[TM] (100)-oriented Sr5S4Se surface (#12), 12.3 Å slab: electron affinity χ = 2.53 eV
[r²SCAN+SOC] Hf3NbTi2C6 (#12), neutral Nb antisite on the Hf site (site 1 of 2), relative to the pure elements, supercell of 24 atoms (remark: doubtful: it includes the strain energy of another functional's geometry): ΔE_f = 0.73 eV
[DFT (PBEsol)] VAu8 (I4/mmm), (001) surface, 6.0 Å film (remark: not the ground state): specific surface energy = 1.34 J m⁻²
[HSE06@PBE] GaAl2As3 (P3m1), (11-20) surface, 8.0 Å film: calculated E_g (direct) = 2.136 eV